Simulation summary

| Formula | Symmetry | Theory | Result |
|---|---|---|---|
| tetragonal LaFe2Al2B | P4/mmm | r²SCAN | principal EFG component Vzz at the La site -10.0 ×10²¹ V/m²; electric field gradient asymmetry η at the lanthanum nucleus 0.13; size of the La NMR quadrupolar coupling CQ 49.8 MHz; highest La NQR frequency 10.7 MHz; principal EFG component Vzz at the Fe site -3.83 ×10²¹ V/m²; electric field gradient asymmetry η at the iron nucleus 0.39 |
| tetragonal Ca4CuGa | I422 | r²SCAN | lightness (L*) 89; CIELAB a* -4; b* value 12; colour coordinate C* (CIELAB) 13 |